Crystal & Space group & Theory & Refractive index at 589 nm (along b) & Refractive index at 589 nm (at 34° from a) & Refractive index at 589 nm (at 33° from c) \\
\hline
monoclinic Na$_{2}$P$_{2}$S$_{6}$ & P2$_{1}$/m & r²SCAN shifted to the HSE06 gap & 2.03 & 2.21 & 2.28 \\